DFT results

Within r2SCAN, Ca4InGe3 in Pmm2 is found to have a B0 of 47 GPa. IrNiNb6 in Pm-3 was studied in r2SCAN, where its imaginary part of the interband dielectric function at 0.5 eV equals 127, its imaginary part of the interband dielectric function at 0.75 eV equals 78, its imaginary part of the interband dielectric function at 1 eV equals 71, its imaginary part of the interband dielectric function at 1.25 eV equals 60, its imaginary part of the interband dielectric function at 1.5 eV equals 49 and its imaginary part of the interband dielectric function at 2 eV equals 37. Within r2SCAN, Lu3AlO6 in Cmc21 is found to have a ΔHf of -3.71 eV atom⁻¹. RbCa2Ta3O10 in P4/mmm was studied in r2SCAN, where its hydrostatic pressure coefficient of the energy gap equals 1.0 meV/GPa, its computed slope of Eg versus the natural logarithm of volume equals -0.10 eV and its bulk modulus under hydrostatic loading equals 94.6 GPa. Within r2SCAN+rVV10, La2PbBr8 in C2/m is found to have an energy above hull (E_hull) of 45 meV atom⁻¹, a cohesive energy per atom of 4.04 eV atom⁻¹, a mass per unit volume of 5.18 g/cm^3 and a formation enthalpy with spin-orbit coupling of -1.888 eV atom⁻¹. PdY6Se5 in C2/m was studied in r2SCAN, where its CIE 1976 lightness equals 68, its a* equals 11, its b* (CIELAB color) equals 25 and its chroma in the CIE L*a*b* colour space equals 27. Within r2SCAN+U, IrCoCuO6 in P-1 is found to have an average Bader charge of Cu of 1.33 e, an average Bader charge of Co of 1.57 e, an average Bader charge of Ir of 2.33 e and an average Bader charge of O of -0.87 e. RhNiAs in Pnma was studied in r2SCAN, where its Ni 3d electron count per atom (filled states) equals 8.9, its normalized first moment of the occupied Ni 3d projected density of states about EF equals -2.30 eV, its Rh 4d electron count per atom (filled states) equals 8.3, its normalized first moment of the occupied Rh 4d projected density of states about EF equals -2.71 eV, its As 4s electron count per atom (filled states) equals 1.6 and its normalized first moment of the occupied As 4s projected density of states about EF equals -13.03 eV. K2TlAs in P21/m was studied in r2SCAN+rVV10, where its hydrostatic pressure coefficient of the energy gap equals 62.2 meV/GPa, its computed slope of Eg versus the natural logarithm of volume equals -1.07 eV, its computed volume deformation potential of the minimum direct band gap equals -0.78 eV and its bulk modulus under hydrostatic loading equals 17.3 GPa. C14H14F3NO3 in P-1 was studied in r2SCAN+rVV10, where its average Bader charge of C equals 0.39 e, its average Bader charge of H equals 0.11 e, its average Bader charge of O equals -1.22 e, its average Bader charge of N equals -1.30 e and its average Bader charge of F equals -0.68 e. Within r2SCAN, AlRhTi2 in F-43m is found to have an average Bader charge of Ti of 1.00 e, an average Bader charge of Rh of -2.69 e and an average Bader charge of Al of 0.70 e. Within r2SCAN, Al3Ca2Ge in R-3m is found to have an imaginary part of the interband dielectric function at 3 eV of 16 and an imaginary part of the interband dielectric function at 5 eV of 5.8. Within r2SCAN, Rh2Mg5La in Immm is found to have a La 5d electron count per atom (filled states) of 2.4, a normalized first moment of the occupied La 5d projected density of states about EF of -2.04 eV, a La 4f electron count per atom (filled states) of 0.2, a normalized first moment of the occupied La 4f projected density of states about EF of -1.54 eV, a Rh 4d electron count per atom (filled states) of 8.9 and a normalized first moment of the occupied Rh 4d projected density of states about EF of -2.24 eV. Within r2SCAN, SrCa3Mg in Pm-3m is found to have a shear modulus of elasticity of 5.9 GPa, a Young's modulus of 15.8 GPa, a Poisson's ratio ν of 0.35, a mass per unit volume of 1.88 g/cm^3, a bulk modulus under hydrostatic loading of 17.8 GPa and an elastic anisotropy (universal index) of 3.1. Within r2SCAN, TlPdY in P-62m is found to have an average Bader charge of Y of 1.70 e, an average Bader charge of Pd of -1.16 e and an average Bader charge of Tl of -0.54 e. Within HSE06, Bi2MgTiO6 in R3 is found to have a computed band gap of 4.01 eV. SrCaCdBr6 in P-31c was studied in r2SCAN+rVV10, where its energy above hull (E_hull) equals 34 meV atom⁻¹, its cohesive energy per atom equals 3.49 eV atom⁻¹ and its mass per unit volume equals 4.07 g/cm^3. Within r2SCAN+rVV10, Bi3Te4O10Cl5 in C2/m is found to have an effective mass of holes in the b direction of 0.77 m_0. Within r2SCAN, Hf2EuSrO6 in Cmmm is found to have a largest local spin moment inside an integration sphere of 6.79 Bohr magnetons. SrCa2Ir in Pnma was studied in r2SCAN, where its average Bader charge of Sr equals 1.07 e, its average Bader charge of Ca equals 1.07 e and its average Bader charge of Ir equals -3.21 e. AuCu5 in Cm was studied in r2SCAN, where its bulk resistivity times mean free path along the axis where the product is largest equals 9.09 ×10⁻¹⁶ Ω m². Within r2SCAN+rVV10, Sm(IO3)3·2H2O in P-1 is found to have a mean atomic volume of 12.5 A^3/atom. Within r2SCAN shifted to the HSE06 gap, BaCs2P4O12 in I-4 is found to have a refractive index in the long-wavelength limit of 1.55, an ε_inf of 2.41, an index of refraction at 589 nm of 1.56, a long-wavelength Δn of 0.017, a Δn(589 nm) of 0.018 and an Abbe no. of 76. C8H18Cd2Cl4N2O6 in P21/c was studied in r2SCAN+rVV10, where its average QTAIM atomic volume of N equals 8.5 Å^3, its average QTAIM atomic volume of H equals 4.4 Å^3, its average QTAIM atomic volume of Cd equals 15.1 Å^3, its average QTAIM atomic volume of C equals 7.2 Å^3, its average QTAIM atomic volume of O equals 16.3 Å^3 and its average QTAIM atomic volume of Cl equals 31.0 Å^3.